DFT results

AlHMe2 adsorbed on bare Ru(0001), coverage 0.99 per nm², reacted: split into AlCH4 (on Ru) and CH3 (on Ru), 1 Al-C bond opened by r²SCAN+rVV10 (remark: this method missed its lab check; counts from the monomer, though the vapour can be largely dimers; other products may be lower) → adsorption energy with surface reaction, referenced to the gas-phase molecule (exothermic negative) -3.78 eV
LiNbO3-type LiO3Ta, As on the Ta site by DD-RSH-CAM (remark: a further charge may be stable) → most positive stable charge state 1 e, lowest thermodynamically stable charge state -2 e
P21/c monoclinic phase of Hf0.5Zr0.5O2 with Ti dopants occupying 6.25% of cation sites, clamped to the polar phase's (001) plane at +3% biaxial strain, in its own lowest orientation, one quasi-random Hf15Zr15Ti2O64 cell by r²SCAN (remark: not checked against measurements) → shortest edge length of the pseudo-cubic unit cell 5.088 angstrom, intermediate edge length of the pseudocubic cell 5.181 angstrom, long-axis lattice parameter of the pseudocubic cell 5.423 angstrom
H-covered Si(100)-p(2×1) with all dimers doubly occupied (one H per dimer Si), C atom (in C7H7O; bonded to 3 C) of reacted benzaldehyde (turned into C7H7O (with H from the slab, on Si)), coverage 0.85 per nm² by PBEsol ΔSCF on r²SCAN+rVV10 geometries (remark: not checked against measurements; other products may be lower) → core-level C 1s binding-energy shift (relative to C bonded to 3 C in gaseous benzaldehyde) -1.46 eV
β-N4Si3 [P63/m, no. 176], Ga on the Si site, charge 0, spin 1/2, about Cs symmetry, nucleus: Si with 4 N at 1.73 to 1.74 Å, 3.35 Å from the atom with the most spin, mean of 4 alike by HSE06 → site spin magnetisation (Voronoi-cell integration) 0.000 electrons, l = 1 component of the spin population in the atom's PAW sphere -0.001 electrons, d-orbital spin population in the atom's PAW sphere 0.001 electrons
a-In-Ga-O (cation ratio In:Ga = 1:5), Ga atom (bonded to 4 O; 3.73 Å from the defect) at an O vacancy (charge +2; the missing O was bonded to 3 Ga; nearest metals Ga at 1.7 Å, Ga at 2.1 Å, Ga at 2.2 Å, Ga at 2.4 Å and Ga at 3.2 Å) by r²SCAN (remark: such values missed their lab check; a learned potential made the glass) → NQCC C_Q for Ga-71 -12.1 MHz, electric field gradient asymmetry parameter 0.69
gaseous ClF4, name: chlorine tetrafluoride by B2GP-PLYP-D3(BJ)//ωB97X-D3(BJ) (remark: not checked against measurements) → vertical ionization energy 12.75 eV, IP_ad 11.17 eV, electron affinity at the fixed neutral geometry 3.96 eV, EA_ad 5.54 eV, first VDE of the corresponding monoanion 6.62 eV
bare TiN(100), reaction HexSH → C6H13S* + H* (by S-H scission, on the surface's metal atoms; HexSH = hexanethiol), 1.16 nm² cell by r²SCAN+rVV10 (remark: this method missed its lab check on barriers; a structure isn't fully relaxed; crowded by its periodic images) → activation barrier relative to the adsorbed state 0.57 eV, ΔETS (vs. separated reactants) -0.73 eV
atomic N adsorbed on hydroxylated hexagonal La2O3(0001), with 10.0 OH per nm², coverage 0.83 per nm² by r²SCAN+rVV10 (remark: one of several forms of this termination; the surface is metastable, as it has a lower form; a bond of the surface opens) → E_def,surf 1.43 eV, interaction energy of adsorbate and substrate frozen in their adsorbed geometries -3.37 eV, E_ads,nl (nonlocal dispersion part of the adsorption energy) -0.09 eV, ΔZPE_ads 0.09 eV, highest normal-mode wavenumber of the adsorbate in the harmonic approximation 1175 1/cm
wurtzite AlN with Gd on 33.3% of the cation sites, (0001) film at -1% biaxial strain, one quasi-random Al32Gd16N48 cell by r²SCAN+rVV10 → cell volume divided by the number of cation sites 25.18 Å^3, c/a lattice parameter ratio 1.595, average internal cell parameter u, in units of c 0.3848, mean in-plane stress (tensile positive) -2.6 GPa
loss of one H atom from adsorbed CH3CHNCH3 to the Ni/Si-terminated NiSi(111) surface, leaving CH3CNCH3* and H* by rev-vdW-DF2 (remark: not checked against measurements) → energy of reaction with all species adsorbed separately -0.02 eV
InGaZnO4 (R3m) with Sc on 25% of the Zn sites (3.1×10²¹ cm⁻³), crystal with Ga and Zn in separate layers, periodic array of neutral dopants, at the undoped r2SCAN lattice, no spin-orbit coupling by TASK on r²SCAN geometries (remark: not checked against measurements) → relative band velocity at EF (doped/undoped, with the dopant-array band-folding correction) 1, Bloch spectral weight of the unfolded band at the Fermi level EF 97 %, Sc contribution to the band at the Fermi level 1.3 %, fraction of the band on the replaced host atom prior to doping, at the Fermi surface 1.9 %
C [Fd-3m, no. 227], Al interstitial, charge +2, 1 unpaired electron, no free-carrier scattering by HSE06 (partly with r²SCAN force constants) + T-matrix and Boltzmann transport (remark: the same calculation in r2SCAN missed its lab check on dopants that give free carriers; leaves out scattering by the defect's spin or reorientation; from a small supercell, whose images affect the defect strongly) → defect density required to reduce the lattice thermal conductivity by 10% at room temperature 1.3e+18 cm^-3, defect density required to reduce the lattice thermal conductivity by 50% at room temperature 1.8e+19 cm^-3
layered hexagonal (held flat) AlN with B on 16.7% of the cation sites, clamped to the wurtzite phase's (0001) plane at -3% biaxial strain, one quasi-random Al40B8N48 cell by PBEsol (remark: not checked against measurements) → energy difference from the wurtzite film, E − E_film(wurtzite) 465.7 meV per formula unit
Rh(acac)(CO)2 on Rh(111), acac: acetylacetonate by detailed balance with unit sticking on rev-vdW-DF2 (remark: this method missed its lab check on binding energies) → log10(k_des/s⁻¹) at 200 °C -15.3, log10(k_des/s⁻¹) at 300 °C -9.3, log10(k_des/s⁻¹) at 400 °C -5.0
Cl at the Σ3 (112)[1-10] symmetric tilt grain boundary in fcc Ir, substituting for Ir, 1.38 solute atoms per nm² by PBEsol + Landauer transport (remark: the same calculation in r2SCAN missed its lab check on pure metals' clean boundaries; may not be converged) → impurity-induced excess boundary resistance (resistance × area) 0.051 fΩ m², RA 0.614 fΩ m², mean electron reflectivity 55.3 %, G/A (Landauer) 0.8999 ×10¹⁵ S/m²
gaseous RhCl, name: rhodium monochloride by r²SCAN-D4//ωB97X-D3(BJ) (remark: the singlet is spin-contaminated, so the true gap is probably about twice this) → E(singlet) − E(triplet) 0.36 eV
outward N diffusion step at the Al3Sc(111) surface terminated by Al and Sc, the most weakly bound atom of an adsorbed layer of 4.6 N atoms/nm² (4 per cell), with the others left on the surface, from its most stable site 2.15 to 4.3 Å deep to that up to 2.15 Å deep by RPBE + harmonic transition-state theory on rescaled rev-vdW-DF2 geometries and vibrations (remark: not checked against measurements) → base-10 logarithm of the rate constant in s⁻¹ at 200 °C 2.8, base-10 logarithm of the rate constant in s⁻¹ at 300 °C 4.6, base-10 logarithm of the rate constant in s⁻¹ at 400 °C 5.8
wurtzite BeO [P63mc, no. 186], Be vacancy adjacent to an O vacancy, in its lowest form at each charge by DD-r²SCAN (remark: its two charges lie on unlike sites or axes; not checked against measurements) → charge-state transition level (1−/2−) referenced to the VBM 7.19 eV, pressure coefficient of the (-1/-2) transition level relative to the valence band maximum -2 meV/GPa, pressure coefficient of the energy separation from the (-1/-2) level up to the CBM 53 meV/GPa
O-O dimer formed by self-trapped holes (peroxide, defect charge +2) in an amorphous oxide with cation ratio In:Ga:Zn = 3:1:1, on atoms within a few Å of an O site at the top of the valence band, originally bonded to Zn at 1.98 Å, Ga at 2.01 Å, In at 2.14 Å, In at 2.27 Å by HSE06 (remark: a learned potential made the glass; not checked against measurements, and a related check on crystals missed; a single hole may be bound too weakly; one site in one model) → effective correlation energy U -0.88 eV
methylated amorphous SiO2 (a model of SiOCH), with 2.8 Si-CH3 and 1.4 OH per nm², (ethylcyclopentadienyl)(pyrrolyl)ruthenium adsorbed on a full inhibitor layer of (dimethylamino)trimethylsilane (bound by SiMe3(NMe2) + H* → SiC3H9* + C2H7N; 0.7 per nm²), 1.45 nm² cell, gas at 10 Pa by transition-state theory on r²SCAN+rVV10 (remark: not checked against measurements; one patch of a glass that a learned potential made; the slab may have a lower form; with estimated vibrations) → common logarithm of the fraction of sites occupied by the intact molecule at equilibrium at 250 °C, disregarding reactions -8.3
amorphous phosphosilicate with a 1:8 phosphorus-to-silicon atom ratio (represented by Si32P4O74), one CO2 molecule, at one cell's bottleneck, in a ring of 12 Si and 12 O atoms, centred 2.03 Å from the nearest atom of the undisturbed glass, closest contact C to O 2.42 Å, at the transition state by r²SCAN+rVV10 (remark: the glass is a bond-switching model) → 7th highest harmonic frequency from the guest-only partial Hessian 160 1/cm, 8th highest harmonic frequency from the guest-only partial Hessian 80 1/cm
freestanding (11-20)-oriented film of wurtzite AlN (P63mc, 10 cation layers thick), with 1 H2O taken up on each face per 27 Å² cell by LDA on r²SCAN+rVV10 geometries (remark: the same calculation in r2SCAN+rVV10 missed its lab check) → surface energy σ (mean of both faces, relative to the crystal and free H2O at 0 K) 0.76 J m⁻², average adsorption energy E_ads per H2O molecule, referenced to the clean slab (negative if favourable) -3.033 eV
wurtzite CdS [P63mc, no. 186], Ti on the Cd site by HSE06 (remark: this method missed its lab check on levels) → zero-phonon line for electron capture in charge state +2 1.44 eV, Franck–Condon shift for electron capture at charge +2 0.51 eV, mean phonon energy ħω for electron capture at q = +2 41 meV, lower bound on the Huang–Rhys factor S for electron capture in charge state +2 12.4, classical ΔEb for nonradiative electron capture at charge +2 0.43 eV, emission peak energy for radiative electron capture in charge state +2 0.93 eV